First-principles data

[DFT-r2SCAN] Al8NbHf3 (space group R3m, rhombohedral): theoretical Eg = 0.00 eV
[DFT-r2SCAN] TcMg3H7 (space group P63/mmc, hexagonal): theoretical Eg = 2.99 eV